Compound; Space group; Case; Functional; Remark; Result
hexagonal Ti6Ge2Pt; P-62m, No. 189; -; WC; -; volume 16.1 Å³/atom
hexagonal ditungsten trinitride; P6_3/mmc, No. 194; external pressure of 1.5 GPa; rVV10; -; volume 11.4 Å³/atom
triclinic C20H17ClN2O4; P1, No. 1; -; evGW0@PBEsol; -; calculated band gap 5.75 eV
orthorhombic Mn2Pt2Ni3; Cmmm, No. 65; -; MACE-MPA-0 (machine-learned potential); -; formation energy -0.06 eV/atom
Ti3S4Te2; C2/m; -; r2SCAN+D3(BJ); -; calculated band gap 0.00 eV
rhombohedral Ti3VCrN5; R3m, No. 160; -; WC; -; "density of states within about 0.2 eV of the Fermi level 0.464 states/eV per atom; spin polarisation near the Fermi level -0.77 %; largest spin moment on one atom 2.078 μB"
BaZrTiO5; C2/c; -; DFT (r2SCAN); doubtful; mean electron effective mass 1.08 m_e
Li2ScInS4; P2221; -; optPBE-vdW; -; mean electron effective mass 0.55 m_e